- 5-atom W cluster on the TiN(111) surface terminated with a monolayer of NH substituting for the next N layer, most stable flat-lying geometry: r²SCAN+rVV10 (remark: an idealized termination) shortest W-W distance in the cluster 2.34 Å, nearest-neighbour distance to surface N 1.97 Å, total Bader charge of the cluster 2.09 e, net Hirshfeld spin moment of the cluster 1.9 μ_B, E_adh (vs. isolated cluster at its as-adsorbed geometry, positive if bound) 5.42 eV
- a 3-atom W cluster on bare Si(100), with buckled dimers (p(2×2)), lowest heaped or upright form: r²SCAN+rVV10 (remark: may include a change of the surface itself; an atom lies within the surface) shortest W-W distance in the cluster 2.32 Å, nearest-neighbour distance to surface Si 2.49 Å, total Bader charge of the cluster 1.01 e, net Hirshfeld spin moment of the cluster 0.2 μ_B, E_adh (vs. isolated cluster at its as-adsorbed geometry, positive if bound) 11.37 eV
- 6-atom tungsten cluster on the (110) surface of tantalum, most stable flat-lying geometry: r²SCAN+rVV10 shortest W-W distance in the cluster 2.53 Å, nearest-neighbour distance to surface Ta 2.53 Å, total Bader charge of the cluster -2.34 e, net Hirshfeld spin moment of the cluster 0.0 μ_B, E_adh (vs. isolated cluster at its as-adsorbed geometry, positive if bound) 25.05 eV
- a 2-atom W cluster on α-cristobalite SiO2(101) with 4.9 NH2 per nm², lowest flat-lying form: r²SCAN+rVV10 (remark: the surface is metastable, as it has a lower form; the flat form isn't level) shortest W-W distance in the cluster 2.12 Å, nearest-neighbour distance to surface N 2.23 Å, total Bader charge of the cluster 0.05 e, net Hirshfeld spin moment of the cluster 0.1 μ_B, E_adh (vs. isolated cluster at its as-adsorbed geometry, positive if bound) 1.89 eV
- a 2-atom W cluster on θ-TaN(0001), with a full layer of NH in the places of the next N, lowest flat-lying form: DFT-PBEsol (remark: an idealized termination) shortest W-W distance in the cluster 2.46 Å, nearest-neighbour distance to surface N 1.94 Å, total Bader charge of the cluster 1.56 e, net Hirshfeld spin moment of the cluster 1.0 μ_B, E_adh (vs. isolated cluster at its as-adsorbed geometry, positive if bound) 6.81 eV
- 6-atom tungsten cluster on the (100) surface of copper, lowest-energy 3D or upright configuration: r²SCAN+rVV10 shortest W-W distance in the cluster 2.38 Å, nearest-neighbour distance to surface Cu 2.53 Å, total Bader charge of the cluster 1.10 e, net Hirshfeld spin moment of the cluster 0.0 μ_B, E_adh (vs. isolated cluster at its as-adsorbed geometry, positive if bound) 12.58 eV